Relaxed structures from a DFT study of Mo at the coincidence interface of Ru(0001) with TiN(001)

They can include metastable forms and reference structures, such as a clean host or a free molecule. Learned potentials proposed many of the starting structures, and made any amorphous part.

A periodic cell (MoN44Ru95Ti44), relaxed in r2SCAN with the first 38 atoms held:
184
Lattice="-2.7043 9.368 0 -10.8172 0 0 -0.429 -0.5017 21.4518" pbc="T T T"
Ti -2.168 0.465 18.149
N -4.201 0.799 18.135
Ti -6.295 1.341 18.107
N -8.354 1.766 18.148
Ti -3.885 2.95 18.144
N -5.932 3.42 18.097
Ti -7.97 3.885 18.119
Ti -5.561 5.494 18.135
N -7.658 6.037 18.132
Ti -9.691 6.379 18.146
N -5.207 7.596 18.126
Ti -7.274 8.098 18.121
N -9.36 8.602 18.129
N -10.891 -0.011 18.208
Ti -10.409 2.086 18.245
N -1.807 2.53 18.185
N -10.05 4.297 18.181
Ti -12.274 4.745 18.24
N -3.506 5.061 18.154
N -11.797 6.827 18.204
Ti -3.165 7.312 18.187
Ti -11.395 8.887 18.195
Ru -6.598 -0.209 20.249
Ru -7.976 2.171 20.239
Ru -5.228 7.061 20.241
Ru -3.906 0.036 20.282
Ru -2.406 2.287 20.295
Ru -9.383 4.516 20.277
Ru -3.836 4.66 20.254
Ru -7.951 6.779 20.281
Ru -1.024 -0.087 20.388
Ru -5.298 2.245 20.419
Ru -6.622 4.506 20.42
Ru -10.725 6.883 20.445
Ru -9.309 -0.116 20.604
Ru -13.286 6.917 20.571
Ru -10.657 2.24 20.667
Ru -11.979 4.565 20.661
Ru -4.791 1.173 0.984
Ru -2.079 1.173 1.022
Ru -6.154 3.497 1.04
Ru -3.438 3.526 1.037
Ru -7.498 5.83 1.015
Ru -4.792 5.887 1.01
Ru -8.834 8.171 1
Ru -6.147 8.228 0.952
Ru -7.464 1.164 1.066
Ru -8.82 3.526 1.118
Ru -10.175 5.874 1.149
Ru -2.116 5.859 1.149
Ru -3.459 8.203 1.056
Ru -10.216 1.181 1.201
Ru -11.586 3.51 1.196
Ru -11.549 8.213 1.186
Ru -8.838 0.407 3.247
Ru -6.128 0.388 3.157
Ru -3.434 0.389 3.166
Ru -0.755 0.382 3.229
Ru -7.484 2.725 3.183
Ru -4.781 2.732 3.179
Ru -2.112 2.714 3.208
Ru -11.559 5.09 3.248
Ru -8.832 5.08 3.19
Ru -6.125 5.08 3.181
Ru -3.459 5.069 3.189
Ru -12.923 7.42 3.244
Ru -10.191 7.426 3.227
Ru -7.476 7.419 3.152
Ru -4.801 7.421 3.168
Ru -10.195 2.747 3.261
Ru -7.494 1.161 5.335
Ru -4.767 1.174 5.292
Ru -8.848 3.517 5.349
Ru -6.134 3.507 5.292
Ru -7.494 5.853 5.285
Ru -4.757 5.881 5.339
Ru -8.837 8.198 5.303
Ru -6.115 8.215 5.312
Ru -10.207 1.174 5.384
Ru -2.068 1.172 5.376
Ru -11.562 3.516 5.363
Ru -3.409 3.531 5.357
Ru -10.196 5.86 5.36
Ru -2.081 5.87 5.373
Ru -11.564 8.213 5.382
Ru -3.432 8.207 5.38
Ru -7.459 7.406 7.348
Ru -6.132 0.398 7.371
Ru -7.511 2.716 7.401
Ru -4.748 2.74 7.395
Ru -8.849 5.068 7.433
Ru -6.105 5.085 7.351
Ru -3.41 0.397 7.488
Ru -2.08 2.709 7.534
Ru -10.192 2.771 7.53
Ru -11.543 5.088 7.511
Ru -3.428 5.071 7.513
Mo -10.223 7.431 7.514
Ru -4.789 7.426 7.527
Ru -8.851 0.437 7.557
Ru -0.719 0.368 7.589
Ru -12.909 7.421 7.573
Ru -6.137 3.525 9.337
Ru -7.461 5.855 9.342
Ru -4.82 1.191 9.427
Ru -8.795 8.216 9.417
Ru -7.382 1.203 9.576
Ru -11.496 3.579 9.575
Ru -1.995 5.853 9.588
Ru -6.265 8.185 9.604
Ru -10.169 1.315 9.707
Ru -8.742 3.579 9.731
Ru -4.899 5.808 9.703
Ru -3.402 8.06 9.729
Ru -2.072 1.041 9.759
Ru -3.46 3.444 9.754
Ru -10.144 5.905 9.761
Ru -11.551 8.322 9.761
Ti -4.146 0.798 11.818
N -6.339 1.283 11.795
N -3.808 3.048 11.849
Ti -5.855 3.379 11.76
N -8.082 3.812 11.824
N -5.506 5.579 11.819
Ti -7.732 6.033 11.761
N -7.245 8.126 11.798
Ti -9.453 8.591 11.815
Ti -10.86 0.016 11.882
N -2.107 0.516 11.877
Ti -8.444 1.731 11.862
N -10.474 2.075 11.877
Ti -1.751 2.621 11.871
Ti -10.165 4.224 11.882
N -12.2 4.695 11.924
Ti -3.424 5.16 11.861
N -9.779 6.35 11.859
Ti -11.832 6.767 11.905
N -3.115 7.315 11.872
Ti -5.147 7.641 11.855
N -11.478 8.877 11.889
N -4.215 0.867 13.913
Ti -6.304 1.308 13.923
N -8.392 1.711 13.948
Ti -3.837 2.996 13.94
N -5.938 3.421 13.89
Ti -8.017 3.868 13.909
Ti -5.567 5.523 13.911
N -7.651 5.971 13.897
N -5.195 7.68 13.941
Ti -7.287 8.089 13.923
N -9.371 8.524 13.921
N -10.848 0.011 13.973
Ti -2.122 0.466 13.961
Ti -10.484 2.107 13.99
N -1.749 2.571 13.974
N -10.112 4.259 13.973
Ti -12.203 4.699 14.002
N -3.471 5.13 13.959
Ti -9.739 6.387 13.957
N -11.833 6.817 13.977
Ti -3.106 7.285 13.986
Ti -11.468 8.914 13.975
Ti -4.209 0.827 16.019
N -6.299 1.295 16.031
N -3.844 2.982 16.046
Ti -5.929 3.415 16.009
N -8.02 3.852 16.031
N -5.566 5.54 16.033
Ti -7.649 6.004 16.017
Ti -5.194 7.644 16.043
N -7.285 8.101 16.033
Ti -9.369 8.566 16.035
Ti -10.847 0.024 16.082
N -2.121 0.432 16.063
Ti -8.39 1.725 16.054
N -10.481 2.141 16.109
Ti -1.748 2.588 16.096
Ti -10.114 4.244 16.095
N -12.194 4.69 16.117
Ti -3.479 5.116 16.065
N -9.74 6.401 16.061
Ti -11.826 6.806 16.079
N -3.1 7.245 16.091
N -11.465 8.956 16.088

A periodic cell (MoN44Ru95Ti44), relaxed in r2SCAN with the first 38 atoms held:
184
Lattice="-2.7043 9.368 0 -10.8172 0 0 -0.429 -0.5017 21.4518" pbc="T T T"
Ti -2.168 0.465 18.149
N -4.201 0.799 18.135
Ti -6.295 1.341 18.107
N -8.354 1.766 18.148
Ti -3.885 2.95 18.144
N -5.932 3.42 18.097
Ti -7.97 3.885 18.119
Ti -5.561 5.494 18.135
N -7.658 6.037 18.132
Ti -9.691 6.379 18.146
N -5.207 7.596 18.126
Ti -7.274 8.098 18.121
N -9.36 8.602 18.129
N -10.891 -0.011 18.208
Ti -10.409 2.086 18.245
N -1.807 2.53 18.185
N -10.05 4.297 18.181
Ti -12.274 4.745 18.24
N -3.506 5.061 18.154
N -11.797 6.827 18.204
Ti -3.165 7.312 18.187
Ti -11.395 8.887 18.195
Ru -6.598 -0.209 20.249
Ru -7.976 2.171 20.239
Ru -5.228 7.061 20.241
Ru -3.906 0.036 20.282
Ru -2.406 2.287 20.295
Ru -9.383 4.516 20.277
Ru -3.836 4.66 20.254
Ru -7.951 6.779 20.281
Ru -1.024 -0.087 20.388
Ru -5.298 2.245 20.419
Ru -6.622 4.506 20.42
Ru -10.725 6.883 20.445
Ru -9.309 -0.116 20.604
Ru -13.286 6.917 20.571
Ru -10.657 2.24 20.667
Ru -11.979 4.565 20.661
Ru -4.798 1.17 0.984
Ru -2.086 1.172 1.024
Ru -6.16 3.498 1.04
Ru -3.445 3.524 1.04
Ru -7.503 5.828 1.012
Ru -4.8 5.885 1.01
Ru -8.84 8.171 0.998
Ru -6.157 8.224 0.957
Ru -7.47 1.165 1.064
Ru -8.827 3.528 1.122
Ru -10.183 5.873 1.147
Ru -2.124 5.858 1.145
Ru -3.462 8.203 1.056
Ru -10.223 1.18 1.202
Ru -11.594 3.509 1.196
Ru -11.559 8.212 1.185
Ru -6.138 0.386 3.161
Ru -3.447 0.386 3.168
Ru -0.768 0.384 3.231
Ru -7.5 2.727 3.18
Ru -4.791 2.73 3.172
Ru -2.124 2.715 3.211
Ru -8.85 5.076 3.189
Ru -6.14 5.08 3.188
Ru -3.472 5.062 3.184
Ru -10.205 7.425 3.215
Ru -7.485 7.425 3.155
Ru -4.819 7.426 3.159
Ru -8.858 0.4 3.251
Ru -10.21 2.743 3.262
Ru -11.567 5.086 3.255
Ru -12.933 7.422 3.25
Ru -7.516 1.168 5.327
Ru -4.785 1.169 5.295
Ru -8.867 3.519 5.35
Ru -6.154 3.503 5.296
Ru -7.515 5.848 5.286
Ru -4.777 5.88 5.341
Ru -8.863 8.194 5.294
Ru -6.134 8.205 5.325
Ru -10.23 1.173 5.386
Ru -2.09 1.171 5.383
Ru -11.583 3.513 5.368
Ru -3.436 3.528 5.364
Ru -10.22 5.866 5.359
Ru -2.109 5.864 5.366
Ru -11.583 8.206 5.381
Ru -3.456 8.208 5.376
Ru -6.162 0.385 7.357
Ru -7.543 2.714 7.393
Ru -4.77 2.721 7.413
Ru -8.899 5.066 7.424
Mo -6.114 5.078 7.393
Ru -7.501 7.416 7.357
Ru -8.887 0.418 7.542
Ru -3.439 0.384 7.504
Ru -2.107 2.708 7.541
Ru -10.212 2.762 7.53
Ru -11.555 5.1 7.506
Ru -3.439 5.06 7.517
Ru -10.25 7.424 7.474
Ru -4.815 7.441 7.532
Ru -0.744 0.373 7.598
Ru -12.925 7.426 7.555
Ru -4.871 1.162 9.444
Ru -6.176 3.51 9.364
Ru -7.494 5.842 9.354
Ru -8.852 8.21 9.388
Ru -7.443 1.197 9.532
Ru -11.519 3.585 9.572
Ru -2.032 5.855 9.574
Ru -6.32 8.17 9.639
Ru -10.197 1.314 9.719
Ru -8.765 3.581 9.721
Ru -4.892 5.816 9.705
Ru -3.412 8.072 9.717
Ru -11.55 8.295 9.749
Ru -2.099 1.032 9.764
Ru -3.499 3.433 9.755
Ru -10.191 5.925 9.766
Ti -4.138 0.807 11.826
N -6.308 1.296 11.798
Ti -8.423 1.738 11.846
Ti -5.831 3.406 11.79
N -8.075 3.814 11.815
N -5.495 5.581 11.829
Ti -7.698 6.045 11.775
N -7.225 8.127 11.801
Ti -9.431 8.601 11.798
Ti -10.846 0.007 11.885
N -2.098 0.516 11.879
N -10.462 2.071 11.869
Ti -1.743 2.618 11.866
N -3.795 3.054 11.855
Ti -10.154 4.231 11.88
N -12.191 4.689 11.93
Ti -3.412 5.162 11.873
N -9.764 6.349 11.854
Ti -11.828 6.764 11.898
N -3.104 7.309 11.872
Ti -5.132 7.644 11.865
N -11.466 8.876 11.871
N -4.205 0.87 13.917
Ti -6.298 1.307 13.921
N -8.381 1.712 13.941
Ti -3.823 2.997 13.947
N -5.929 3.424 13.892
Ti -8.01 3.868 13.904
Ti -5.559 5.529 13.922
N -7.644 5.971 13.896
Ti -9.733 6.389 13.947
N -5.185 7.682 13.945
Ti -7.279 8.094 13.927
N -9.362 8.526 13.915
N -10.837 0.011 13.972
Ti -2.111 0.468 13.962
Ti -10.473 2.107 13.982
N -1.738 2.57 13.973
N -10.103 4.26 13.971
Ti -12.192 4.696 14.002
N -3.46 5.131 13.964
N -11.824 6.819 13.974
Ti -3.096 7.284 13.99
Ti -11.455 8.917 13.967
Ti -4.205 0.827 16.02
N -6.295 1.295 16.031
N -3.839 2.982 16.049
Ti -5.926 3.416 16.007
N -8.016 3.853 16.031
N -5.561 5.541 16.037
Ti -7.645 6.005 16.017
Ti -5.188 7.645 16.044
N -7.281 8.102 16.033
Ti -9.367 8.566 16.034
Ti -10.839 0.024 16.08
N -2.116 0.433 16.064
Ti -8.386 1.726 16.052
N -10.475 2.141 16.106
Ti -1.742 2.588 16.097
Ti -10.11 4.244 16.094
N -12.188 4.69 16.117
Ti -3.473 5.116 16.065
N -9.736 6.403 16.058
Ti -11.821 6.807 16.079
N -3.095 7.246 16.093
N -11.461 8.957 16.085

A periodic cell (MoN44Ru95Ti44), relaxed in r2SCAN with the first 38 atoms held:
184
Lattice="-2.7043 9.368 0 -10.8172 0 0 -0.429 -0.5017 21.4518" pbc="T T T"
Ti -2.168 0.465 18.149
N -4.201 0.799 18.135
Ti -6.295 1.341 18.107
N -8.354 1.766 18.148
Ti -3.885 2.95 18.144
N -5.932 3.42 18.097
Ti -7.97 3.885 18.119
Ti -5.561 5.494 18.135
N -7.658 6.037 18.132
Ti -9.691 6.379 18.146
N -5.207 7.596 18.126
Ti -7.274 8.098 18.121
N -9.36 8.602 18.129
N -10.891 -0.011 18.208
Ti -10.409 2.086 18.245
N -1.807 2.53 18.185
N -10.05 4.297 18.181
Ti -12.274 4.745 18.24
N -3.506 5.061 18.154
N -11.797 6.827 18.204
Ti -3.165 7.312 18.187
Ti -11.395 8.887 18.195
Ru -6.598 -0.209 20.249
Ru -7.976 2.171 20.239
Ru -5.228 7.061 20.241
Ru -3.906 0.036 20.282
Ru -2.406 2.287 20.295
Ru -9.383 4.516 20.277
Ru -3.836 4.66 20.254
Ru -7.951 6.779 20.281
Ru -1.024 -0.087 20.388
Ru -5.298 2.245 20.419
Ru -6.622 4.506 20.42
Ru -10.725 6.883 20.445
Ru -9.309 -0.116 20.604
Ru -13.286 6.917 20.571
Ru -10.657 2.24 20.667
Ru -11.979 4.565 20.661
Ru -4.791 1.178 0.985
Ru -2.081 1.18 1.022
Ru -6.156 3.503 1.039
Ru -3.439 3.533 1.036
Ru -7.498 5.836 1.011
Ru -4.794 5.894 1.008
Ru -8.834 8.177 1
Ru -6.15 8.233 0.952
Ru -7.467 1.173 1.067
Ru -8.824 3.535 1.12
Ru -10.178 5.879 1.149
Ru -3.458 8.209 1.058
Ru -10.215 1.188 1.206
Ru -11.587 3.517 1.198
Ru -2.117 5.865 1.15
Ru -11.553 8.221 1.183
Ru -6.13 0.397 3.159
Ru -3.438 0.401 3.166
Ru -0.758 0.393 3.225
Ru -7.49 2.74 3.183
Ru -4.784 2.743 3.178
Ru -2.115 2.727 3.209
Ru -8.84 5.089 3.195
Ru -6.129 5.093 3.176
Ru -3.463 5.079 3.187
Ru -10.195 7.438 3.216
Ru -7.48 7.434 3.158
Ru -4.805 7.433 3.164
Ru -8.845 0.414 3.255
Ru -10.199 2.757 3.264
Ru -11.557 5.1 3.254
Ru -12.923 7.436 3.254
Ru -7.495 1.189 5.327
Ru -4.773 1.189 5.294
Ru -8.854 3.532 5.349
Ru -6.139 3.528 5.29
Ru -7.498 5.869 5.282
Ru -4.763 5.899 5.331
Ru -8.85 8.217 5.294
Ru -6.117 8.232 5.31
Ru -10.218 1.192 5.39
Ru -2.073 1.194 5.378
Ru -11.566 3.534 5.37
Ru -3.415 3.544 5.359
Ru -10.21 5.884 5.36
Ru -2.09 5.879 5.368
Ru -11.565 8.228 5.387
Ru -3.44 8.23 5.382
Ru -6.111 5.114 7.347
Ru -7.48 7.442 7.334
Ru -6.142 0.405 7.37
Ru -7.514 2.749 7.404
Ru -4.76 2.761 7.396
Ru -8.874 5.089 7.426
Ru -3.418 0.415 7.483
Ru -2.083 2.733 7.538
Ru -10.2 2.797 7.543
Ru -11.541 5.127 7.511
Ru -3.442 5.091 7.505
Ru -4.796 7.442 7.517
Ru -10.217 7.457 7.483
Ru -0.73 0.394 7.589
Ru -8.856 0.455 7.561
Ru -12.907 7.443 7.567
Ru -6.14 3.564 9.339
Ru -7.476 5.894 9.329
Ru -4.824 1.205 9.423
Ru -8.8 8.238 9.415
Ru -7.361 1.264 9.575
Ru -11.514 3.631 9.591
Ru -2.023 5.861 9.581
Ru -6.264 8.204 9.601
Ru -10.202 1.346 9.731
Ru -8.738 3.602 9.726
Ru -4.901 5.828 9.699
Ru -3.412 8.085 9.727
Mo -11.543 8.378 9.679
Ru -2.084 1.06 9.756
Ru -3.47 3.456 9.751
Ru -10.161 5.973 9.782
Ti -4.145 0.791 11.815
N -6.334 1.269 11.8
Ti -5.861 3.342 11.767
N -8.08 3.797 11.825
N -5.509 5.568 11.816
Ti -7.722 5.984 11.75
N -7.241 8.111 11.8
Ti -9.415 8.578 11.819
Ti -10.866 0.002 11.898
N -2.108 0.503 11.877
Ti -8.446 1.706 11.85
N -10.475 2.057 11.871
Ti -1.755 2.607 11.872
N -3.81 3.038 11.851
Ti -10.161 4.21 11.89
N -12.197 4.67 11.909
Ti -3.435 5.15 11.862
N -9.775 6.32 11.866
Ti -11.84 6.732 11.928
N -3.124 7.3 11.871
Ti -5.155 7.635 11.863
N -11.472 8.832 11.861
N -4.215 0.857 13.915
Ti -6.304 1.299 13.928
N -8.392 1.697 13.943
Ti -3.838 2.987 13.941
N -5.938 3.411 13.891
Ti -8.016 3.852 13.915
Ti -5.568 5.511 13.911
N -7.65 5.959 13.898
N -5.196 7.669 13.944
Ti -7.286 8.076 13.924
N -9.37 8.512 13.922
N -10.847 0 13.975
Ti -2.125 0.459 13.964
Ti -10.482 2.097 13.99
N -1.749 2.56 13.974
N -10.112 4.245 13.975
Ti -12.205 4.684 14
N -3.472 5.119 13.96
Ti -9.736 6.372 13.951
N -11.833 6.802 13.982
Ti -3.107 7.277 13.985
Ti -11.463 8.901 13.959
Ti -4.21 0.823 16.021
N -6.299 1.289 16.032
N -3.844 2.977 16.047
Ti -5.93 3.408 16.008
N -8.019 3.846 16.033
N -5.566 5.536 16.033
Ti -7.647 5.998 16.02
Ti -5.193 7.64 16.044
N -7.285 8.096 16.033
Ti -9.372 8.56 16.033
Ti -10.843 0.019 16.078
N -2.121 0.427 16.065
Ti -8.391 1.717 16.054
N -10.481 2.136 16.108
Ti -1.748 2.583 16.096
Ti -10.115 4.238 16.095
N -12.194 4.684 16.116
Ti -3.479 5.111 16.064
N -9.739 6.395 16.059
Ti -11.827 6.802 16.077
N -3.1 7.239 16.091
N -11.465 8.951 16.088

A periodic cell (MoN44Ru95Ti44), relaxed in r2SCAN with the first 38 atoms held:
184
Lattice="-2.7043 9.368 0 -10.8172 0 0 -0.429 -0.5017 21.4518" pbc="T T T"
Ti -2.168 0.465 18.149
N -4.201 0.799 18.135
Ti -6.295 1.341 18.107
N -8.354 1.766 18.148
Ti -3.885 2.95 18.144
N -5.932 3.42 18.097
Ti -7.97 3.885 18.119
Ti -5.561 5.494 18.135
N -7.658 6.037 18.132
Ti -9.691 6.379 18.146
N -5.207 7.596 18.126
Ti -7.274 8.098 18.121
N -9.36 8.602 18.129
N -10.891 -0.011 18.208
Ti -10.409 2.086 18.245
N -1.807 2.53 18.185
N -10.05 4.297 18.181
Ti -12.274 4.745 18.24
N -3.506 5.061 18.154
N -11.797 6.827 18.204
Ti -3.165 7.312 18.187
Ti -11.395 8.887 18.195
Ru -6.598 -0.209 20.249
Ru -7.976 2.171 20.239
Ru -5.228 7.061 20.241
Ru -3.906 0.036 20.282
Ru -2.406 2.287 20.295
Ru -9.383 4.516 20.277
Ru -3.836 4.66 20.254
Ru -7.951 6.779 20.281
Ru -1.024 -0.087 20.388
Ru -5.298 2.245 20.419
Ru -6.622 4.506 20.42
Ru -10.725 6.883 20.445
Ru -9.309 -0.116 20.604
Ru -13.286 6.917 20.571
Ru -10.657 2.24 20.667
Ru -11.979 4.565 20.661
Ru -4.793 1.168 0.986
Ru -2.08 1.167 1.02
Ru -6.157 3.492 1.037
Ru -3.439 3.519 1.039
Ru -7.499 5.824 1.011
Ru -4.793 5.88 1.01
Ru -8.833 8.166 0.997
Ru -6.15 8.221 0.955
Ru -7.465 1.159 1.065
Ru -8.82 3.522 1.119
Ru -10.175 5.867 1.147
Ru -2.12 5.854 1.146
Ru -3.459 8.197 1.058
Ru -10.216 1.175 1.202
Ru -11.588 3.506 1.196
Ru -11.553 8.207 1.183
Ru -8.844 0.391 3.249
Ru -6.127 0.375 3.16
Ru -3.437 0.378 3.167
Ru -0.757 0.371 3.227
Ru -7.486 2.716 3.181
Ru -4.782 2.718 3.171
Ru -2.112 2.703 3.209
Ru -8.838 5.069 3.194
Ru -6.127 5.069 3.178
Ru -3.46 5.058 3.187
Ru -10.193 7.417 3.213
Ru -7.479 7.41 3.159
Ru -4.804 7.411 3.163
Ru -10.198 2.734 3.255
Ru -11.556 5.08 3.252
Ru -12.921 7.411 3.25
Ru -7.497 1.154 5.327
Ru -4.771 1.16 5.294
Ru -8.851 3.502 5.346
Ru -6.135 3.492 5.291
Ru -7.491 5.832 5.284
Ru -4.764 5.864 5.34
Ru -8.847 8.179 5.292
Ru -6.114 8.192 5.314
Ru -10.212 1.164 5.375
Ru -2.073 1.156 5.381
Ru -11.559 3.499 5.356
Ru -3.419 3.509 5.357
Ru -2.094 5.848 5.367
Ru -10.204 5.855 5.359
Ru -11.568 8.194 5.377
Ru -3.443 8.183 5.374
Ru -7.48 7.393 7.341
Ru -6.14 0.364 7.356
Ru -7.515 2.704 7.392
Ru -4.751 2.711 7.404
Ru -8.873 5.05 7.422
Ru -6.103 5.059 7.359
Ru -8.859 0.406 7.543
Ru -3.423 0.369 7.5
Ru -10.186 2.748 7.525
Ru -2.077 2.699 7.533
Ru -3.438 5.05 7.516
Ru -11.533 5.076 7.497
Ru -10.231 7.415 7.476
Ru -4.795 7.401 7.534
Ru -0.713 0.344 7.582
Ru -12.903 7.395 7.564
Ru -6.139 3.488 9.339
Ru -7.476 5.835 9.332
Ru -4.858 1.161 9.444
Ru -8.822 8.189 9.391
Ru -7.417 1.194 9.555
Ru -11.49 3.557 9.557
Ru -1.992 5.809 9.588
Ru -6.29 8.144 9.619
Mo -2.064 1.001 9.67
Ru -10.149 1.308 9.702
Ru -8.751 3.568 9.727
Ru -4.924 5.791 9.716
Ru -3.41 8.017 9.739
Ru -11.534 8.28 9.737
Ru -3.465 3.397 9.768
Ru -10.154 5.912 9.767
Ti -4.164 0.816 11.827
N -6.334 1.294 11.8
Ti -5.853 3.421 11.767
N -8.076 3.825 11.82
N -5.509 5.591 11.827
Ti -7.721 6.048 11.761
N -7.239 8.133 11.803
Ti -9.442 8.6 11.798
Ti -10.852 0.021 11.887
N -2.107 0.565 11.858
Ti -8.433 1.745 11.858
N -10.468 2.088 11.873
Ti -1.74 2.663 11.926
N -3.806 3.066 11.861
Ti -10.158 4.236 11.886
N -12.203 4.714 11.926
Ti -3.424 5.169 11.867
N -9.775 6.355 11.855
Ti -11.833 6.774 11.898
N -3.114 7.325 11.871
Ti -5.146 7.652 11.858
N -11.474 8.885 11.868
Ti -2.119 0.477 13.95
N -4.212 0.878 13.917
Ti -6.305 1.312 13.92
N -8.388 1.718 13.947
Ti -3.842 3.006 13.945
N -5.937 3.43 13.894
Ti -8.014 3.876 13.912
Ti -5.566 5.536 13.922
N -7.65 5.978 13.898
N -5.193 7.691 13.942
Ti -7.287 8.094 13.926
N -9.37 8.532 13.916
N -10.845 0.021 13.97
Ti -10.476 2.112 13.986
N -1.746 2.583 13.989
N -10.108 4.269 13.975
Ti -12.2 4.714 14.009
N -3.469 5.142 13.964
Ti -9.737 6.397 13.951
N -11.831 6.828 13.975
Ti -3.105 7.296 13.987
Ti -11.464 8.922 13.969
Ti -4.207 0.83 16.019
N -6.298 1.298 16.031
N -3.844 2.987 16.049
Ti -5.93 3.418 16.011
N -8.019 3.856 16.032
N -5.565 5.545 16.036
Ti -7.648 6.01 16.018
Ti -5.191 7.653 16.044
N -7.284 8.105 16.033
Ti -9.37 8.569 16.037
Ti -10.847 0.027 16.078
N -2.12 0.435 16.067
Ti -8.39 1.727 16.056
N -10.478 2.145 16.108
Ti -1.746 2.591 16.091
Ti -10.113 4.248 16.095
N -12.193 4.696 16.12
Ti -3.478 5.122 16.067
N -9.739 6.406 16.059
Ti -11.825 6.812 16.08
N -3.099 7.25 16.091
N -11.464 8.96 16.085

A periodic cell (MoN44Ru95Ti44), relaxed in r2SCAN with the first 38 atoms held:
184
Lattice="-2.7043 9.368 0 -10.8172 0 0 -0.429 -0.5017 21.4518" pbc="T T T"
Ti -2.168 0.465 18.149
N -4.201 0.799 18.135
Ti -6.295 1.341 18.107
N -8.354 1.766 18.148
Ti -3.885 2.95 18.144
N -5.932 3.42 18.097
Ti -7.97 3.885 18.119
Ti -5.561 5.494 18.135
N -7.658 6.037 18.132
Ti -9.691 6.379 18.146
N -5.207 7.596 18.126
Ti -7.274 8.098 18.121
N -9.36 8.602 18.129
N -10.891 -0.011 18.208
Ti -10.409 2.086 18.245
N -1.807 2.53 18.185
N -10.05 4.297 18.181
Ti -12.274 4.745 18.24
N -3.506 5.061 18.154
N -11.797 6.827 18.204
Ti -3.165 7.312 18.187
Ti -11.395 8.887 18.195
Ru -6.598 -0.209 20.249
Ru -7.976 2.171 20.239
Ru -5.228 7.061 20.241
Ru -3.906 0.036 20.282
Ru -2.406 2.287 20.295
Ru -9.383 4.516 20.277
Ru -3.836 4.66 20.254
Ru -7.951 6.779 20.281
Ru -1.024 -0.087 20.388
Ru -5.298 2.245 20.419
Ru -6.622 4.506 20.42
Ru -10.725 6.883 20.445
Ru -9.309 -0.116 20.604
Ru -13.286 6.917 20.571
Ru -10.657 2.24 20.667
Ru -11.979 4.565 20.661
Ru -4.797 1.167 0.986
Ru -2.086 1.168 1.024
Ru -6.161 3.494 1.039
Ru -3.444 3.521 1.037
Ru -7.504 5.826 1.01
Ru -4.798 5.882 1.013
Ru -8.838 8.167 0.998
Ru -6.154 8.221 0.954
Ru -7.469 1.161 1.065
Ru -8.827 3.524 1.121
Ru -10.179 5.869 1.147
Ru -2.124 5.855 1.147
Ru -3.463 8.198 1.057
Ru -10.222 1.176 1.2
Ru -11.593 3.508 1.196
Ru -11.558 8.209 1.185
Ru -6.136 0.376 3.162
Ru -3.446 0.382 3.163
Ru -0.766 0.373 3.23
Ru -7.496 2.72 3.18
Ru -4.792 2.723 3.179
Ru -2.122 2.708 3.209
Ru -8.846 5.072 3.196
Ru -6.136 5.073 3.174
Ru -3.468 5.059 3.191
Ru -10.203 7.419 3.214
Ru -7.487 7.414 3.16
Ru -4.812 7.414 3.168
Ru -8.856 0.395 3.25
Ru -10.208 2.737 3.258
Ru -11.566 5.081 3.251
Ru -12.932 7.417 3.25
Ru -7.512 1.161 5.321
Ru -4.779 1.158 5.292
Ru -8.867 3.508 5.346
Ru -6.148 3.501 5.287
Ru -7.505 5.841 5.289
Ru -4.78 5.867 5.34
Ru -8.858 8.177 5.293
Ru -6.132 8.202 5.32
Ru -10.231 1.163 5.38
Ru -2.092 1.159 5.374
Ru -11.577 3.511 5.362
Ru -3.428 3.516 5.366
Ru -10.219 5.857 5.36
Ru -2.1 5.853 5.361
Ru -11.58 8.201 5.381
Ru -3.453 8.193 5.378
Ru -6.164 0.369 7.347
Ru -7.531 2.708 7.381
Ru -4.773 2.719 7.417
Ru -8.891 5.052 7.42
Ru -6.117 5.066 7.362
Ru -7.491 7.399 7.354
Ru -8.881 0.415 7.539
Ru -3.436 0.376 7.499
Ru -2.09 2.695 7.543
Ru -10.208 2.756 7.529
Ru -11.55 5.087 7.513
Ru -3.451 5.062 7.518
Ru -10.249 7.415 7.471
Ru -4.813 7.409 7.535
Ru -0.748 0.351 7.592
Ru -12.917 7.41 7.56
Ru -6.187 3.513 9.347
Ru -7.49 5.825 9.335
Ru -4.871 1.133 9.431
Ru -8.848 8.195 9.388
Ru -7.434 1.194 9.527
Ru -11.502 3.588 9.585
Ru -2.02 5.83 9.585
Ru -6.32 8.171 9.639
Ru -10.195 1.292 9.695
Mo -3.507 3.398 9.683
Ru -8.773 3.567 9.737
Ru -4.924 5.788 9.729
Ru -3.402 8.044 9.725
Ru -2.104 1.02 9.763
Ru -10.166 5.92 9.767
Ru -11.541 8.299 9.756
Ti -4.139 0.823 11.82
N -6.316 1.302 11.81
N -3.785 3.087 11.827
Ti -5.859 3.395 11.766
N -8.072 3.817 11.819
N -5.504 5.599 11.832
Ti -7.697 6.073 11.753
N -7.227 8.142 11.805
Ti -9.427 8.613 11.799
Ti -10.843 0.008 11.886
N -2.095 0.522 11.88
Ti -8.433 1.732 11.851
N -10.466 2.078 11.871
Ti -1.716 2.602 11.91
Ti -10.148 4.237 11.884
N -12.194 4.7 11.875
Ti -3.426 5.204 11.918
N -9.764 6.355 11.853
Ti -11.824 6.778 11.901
N -3.104 7.319 11.877
Ti -5.135 7.667 11.863
N -11.464 8.886 11.874
N -4.206 0.878 13.915
Ti -6.3 1.31 13.927
N -8.383 1.716 13.944
Ti -3.83 3.008 13.93
N -5.93 3.431 13.89
Ti -8.01 3.873 13.903
Ti -5.569 5.537 13.918
N -7.646 5.979 13.899
Ti -9.729 6.395 13.946
N -5.186 7.691 13.947
Ti -7.281 8.102 13.931
N -9.362 8.532 13.917
N -10.837 0.017 13.975
Ti -2.113 0.469 13.968
Ti -10.471 2.111 13.989
N -1.739 2.577 13.98
N -10.103 4.267 13.972
Ti -12.192 4.7 13.99
N -3.463 5.141 13.973
N -11.822 6.824 13.974
Ti -3.096 7.293 13.998
Ti -11.453 8.921 13.972
Ti -4.206 0.837 16.021
N -6.294 1.299 16.032
Ti -5.923 3.417 16.008
N -8.016 3.856 16.03
N -5.563 5.545 16.035
Ti -7.647 6.006 16.02
Ti -5.191 7.651 16.048
N -7.282 8.105 16.034
Ti -9.366 8.568 16.035
Ti -10.839 0.024 16.083
N -2.116 0.435 16.066
Ti -8.386 1.73 16.054
N -10.475 2.144 16.109
Ti -1.745 2.591 16.087
N -3.841 2.985 16.052
Ti -10.112 4.249 16.092
N -12.188 4.694 16.112
Ti -3.473 5.118 16.057
N -9.736 6.405 16.057
Ti -11.82 6.807 16.078
N -3.095 7.25 16.096
N -11.461 8.959 16.087
